DFT results

- Ba2ZnBiSb (P21/m): r²SCAN r2SCAN Eg w/o SOC 0.11 eV
- SrYSb (No. 139): r²SCAN+rVV10 mean imaginary part of the interband dielectric function from 800 to 2500 nm 7.9
- CaMg(SO4)2 (No. 164): HSE06 calculated bandgap 7.81 eV
- LiPd2Au5 (No. 139): r²SCAN CIELAB lightness 83, colour parameter a* 0.00, CIE b* 7, chroma (C*ab) 7
- La2PdAgSb4 (No. 115): r²SCAN+rVV10 mean Bader effective charge QB of La 1.51 e, mean Bader effective charge QB of Pd -0.56 e, mean Bader effective charge QB of Ag -0.20 e, mean Bader effective charge QB of Sb -0.56 e
- Hf2Fe2Ge2C (C2/m): r²SCAN number of electrons in occupied 5d states per Hf atom 3.1, hafnium 5d band centre (filled states only, Fermi level at zero) -3.38 eV, number of electrons in occupied 3d states per Fe atom 6.7, iron 3d band centre (filled states only, Fermi level at zero) -3.28 eV, number of electrons in occupied 4s states per Ge atom 1.3, germanium 4s band centre (filled states only, Fermi level at zero) -10.05 eV
- FeNi2Zn (I4/mmm): r²SCAN mean Bader effective charge QB of Fe 0.43 e, mean Bader effective charge QB of Ni -0.30 e, mean Bader effective charge QB of Zn 0.17 e
- Mn2FeGeN (No. 123): r²SCAN nearest-neighbour bond length d(Fe–N) 1.89 Å, nearest-neighbour bond length d(Mn–N) 2.01 Å, nearest-neighbour bond length d(Mn–Ge) 2.76 Å
- CaFe2Si4O12 (No. 5): r²SCAN+U calculated minimum direct band gap 2.99 eV
- ZrCuAl2 (No. 123): r²SCAN wavelength of the reflectance dip 580 nm, R at the reflectance dip 43 %
- Y2Ni4RuGe3 (No. 115): r²SCAN d ln M/d ln V 1.86, bulk modulus −V(∂P/∂V) 141 GPa
- La8PTe4S3 (No. 166): r²SCAN+rVV10 cell volume per atom 29.6 Å³/atom
- Pa2CoC2 (No. 139): r²SCAN electric field gradient (EFG) Vzz at cobalt nuclei -13.0 ×10²¹ V/m², cobalt electric field gradient (EFG) asymmetry parameter 0.00, magnitude of the Co quadrupole coupling constant 132 MHz, highest nuclear quadrupole resonance frequency of cobalt 28.2 MHz, electric field gradient (EFG) Vzz at carbon nuclei 0.14 ×10²¹ V/m², carbon electric field gradient (EFG) asymmetry parameter 0.00
- Cu2Zn (I41/amd): r²SCAN CIELAB lightness 90, colour parameter a* 5, CIE b* 28, chroma (C*ab) 28
- Ra2Cu2PuSe5 (No. 12): r²SCAN+rVV10 calculated bandgap 0.12 eV
- ScHf2Rh3 (P4/mmm): r²SCAN C11 167 GPa, C12 169 GPa, C13 154 GPa, C33 190 GPa, C44 58.6 GPa, C66 56.6 GPa
- Zr2Zn3Al (No. 194): r²SCAN 4d-projected local density of states at the Fermi level per eV per zirconium atom 0.76, 3d-projected local density of states at the Fermi level per eV per zinc atom 0.011, 3p-projected local density of states at the Fermi level per eV per aluminum atom 0.13
- VWMo (No. 107): r²SCAN ε1 at 633 nm -0.59, imaginary permittivity ε″ at 633 nm 26
- Ca2Pd3ZnAs4 (No. 115): r²SCAN R(450 nm) 34 %, R(550 nm) 35 %, R(633 nm) 43 %, R(650 nm) 48 %
- Sr3Ca3SnS8 (No. 166): r²SCAN+rVV10 bulk modulus B 52 GPa
- C9H8MnO8 (P-1): r²SCAN+rVV10 cell volume per atom 9.1 Å³/atom
- YCu6Al6 (No. 71): r²SCAN interband contribution to ε2 at 0.5 eV 65, interband contribution to ε2 at 0.75 eV 38, interband contribution to ε2 at 1 eV 25, interband contribution to ε2 at 1.25 eV 29, interband contribution to ε2 at 1.5 eV 24, interband contribution to ε2 at 2 eV 20
- AgInF4 (No. 14): r²SCAN+SOC valence-band spin-splitting energy 0.00 meV, valence-band spin-splitting constant 0.00 eV Å, conduction-band spin splitting 0.00 meV, conduction-band spin-splitting constant α 0.00 eV Å
- CaTi2SnO6 (No. 38): r²SCAN G 52.8 GPa, tensile modulus 134 GPa, Poisson's ratio 0.27, theoretical density 4.54 g cm⁻³, bulk modulus −V(∂P/∂V) 81.1 GPa, universal anisotropy factor AU 1.6
- C3H5ClN2O (No. 14): r²SCAN+rVV10 electric field gradient (EFG) Vzz at oxygen nuclei 25.9 ×10²¹ V/m², oxygen electric field gradient (EFG) asymmetry parameter 0.70, magnitude of the O quadrupole coupling constant 16.1 MHz, highest nuclear quadrupole resonance frequency of oxygen 4.46 MHz, electric field gradient (EFG) Vzz at chlorine nuclei 5.13 ×10²¹ V/m², chlorine electric field gradient (EFG) asymmetry parameter 0.31
- C14H6Dy2K2O18 (P-1): r²SCAN+rVV10 shifted to the HSE06 gap refractive index n at 36° from [100] (λ = 589 nm) 1.63, refractive index at 589 nm in a direction 20° from the b axis 1.72, n at 589 nm along the indicatrix axis 53° from the crystallographic c axis 1.84
- Ce6CO5 (No. 12): r²SCAN number of electrons in occupied 5d states per Ce atom 1.7, cerium 5d band centre (filled states only, Fermi level at zero) -3.25 eV, number of electrons in occupied 4f states per Ce atom 1.1, cerium 4f band centre (filled states only, Fermi level at zero) -0.73 eV, number of electrons in occupied 2p states per C atom 3.0, carbon 2p band centre (filled states only, Fermi level at zero) -2.14 eV
- Sc3InC2 (No. 194): r²SCAN calculated bandgap 0.00 eV
- ordered FeGa0.5Al0.5 (No. 139): r²SCAN ε1 at 633 nm 1.3, imaginary permittivity ε″ at 633 nm 16
- Ni2CoAl (No. 139): r²SCAN ρλ along the worst axis 12.2 ×10⁻¹⁶ Ω m², current spin polarisation P 69 %
- K3Mn2Cl2F5 (No. 139): r²SCAN+U energy separation to the next valence band of the same spin 0.00 eV
- Fr2Hg3I8 (No. 8): r²SCAN+rVV10 average atomic basin volume of francium from Bader analysis 45.9 Å³, average atomic basin volume of mercury from Bader analysis 28.0 Å³, average atomic basin volume of iodine from Bader analysis 49.6 Å³